Simulation summary

When the (11-20) InGaAlAs3 surface (P3m1) (d_slab = 8.2 Å) is calculated with revTPSS, the ionization potential is 5.1 eV.
We ran PET-OMat-S (machine-learned potential) on Mg2BeCd2Te5 (R3m) and found that its G_Hill is 13.66 GPa, its Young's modulus E in the Hill approximation is 36.46 GPa, its elastic modulus C11 is 53.85 GPa, its elastic modulus C12 is 26.26 GPa, its elastic modulus C13 is 25.21 GPa and its elastic modulus C33 is 71.68 GPa.
We ran DFT (r2SCAN) on the Cd_Al defect in NiAl2 (P-3m1) (5.56% Cd doping) and found that its electronic density of states near the Fermi level (within about 0.4 eV) is 0.412 states/eV per atom.
When the (100) Ti2Ni2GeSi surface (Pmn21) (d_slab = 7.3 Å) is calculated with SevenNet-l3i5 (machine-learned potential), the surface energy is 1.9 J/m².